First-principles data

At the r2SCAN level, GaNi2Co (P4/mmm) shows a volume of 11.3 Å³ per atom. According to PBEsol, Gd2Ni2GeSi (P-6m2) has a volume of 18.1 Å³ per atom.